Simulation summary

1. ordered Zr0.2Ti0.8Fe (#123): MACE-MPA-0 (machine-learned potential) ΔE_f -0.3 eV per atom